DFT results

AcCr(PO₄)₂ [No. 147] by r2SCAN+U -> principal component of the electric field gradient at the chromium site -1.18 ×10²¹ V/m², asymmetry parameter of the electric field gradient at Cr 0.00, magnitude of C_Q(Cr) 4.28 MHz, highest NQR transition frequency for Cr 2.14 MHz, principal component of the electric field gradient at the actinium site -12.1 ×10²¹ V/m², asymmetry parameter of the electric field gradient at Ac 0.00
Sr₂AuZnN [No. 11] by r2SCAN -> reflectance trough wavelength 410 nm, reflectance at the dip 27 %
Sc₃Ir₂In₃ [No. 189] by r2SCAN -> σ_abs/V for a small spherical nanoparticle in water at λ = 400–700 nm 17 μm²/μm³, σ_abs/V for a small spherical nanoparticle in water at λ = 700–1350 nm 5.2 μm²/μm³
AgPbMnBr₆ [No. 149] by r2SCAN+U+rVV10 -> magnetic moment at the Ag site -0.22 Bohr magnetons, magnetic moment at the Mn site 4.52 Bohr magnetons, magnetic moment at the Br site -0.07 Bohr magnetons